DFT results

At the vdW-DF level, a neutral Ru interstitial in hexagonal Y6RuSb2 (yttrium ruthenium antimonide) in P-62m, hexagonal (27-atom supercell, elemental reference states) (remark: doubtful: it includes the strain energy of another functional's geometry) shows an energy of formation of 0.51 eV.

According to GGA-PBEsol, a neutral Pd vacancy defect in hexagonal Pd-Ag compound Pd2Ag7 in P-62m, hexagonal (supercell of 27 atoms, under silver-rich conditions) (remark: doubtful: a reported test of magnetic order or of stability may not show what is said of it) has an energy of formation of 0.93 eV.